Simulation summary

At the rev-vdW-DF2 level, monoclinic AsFCl2 (Cm) (1 GPa) shows a hole effective mass (harmonic mean over directions) of 1.496 mₑ.